First-principles data

Compound; Symmetry; Theory; Calculated E_g^dir [eV]; Calculated band gap with SOC [eV]
Na3La2YS6; C2/m; HSE06; 3.55; 3.35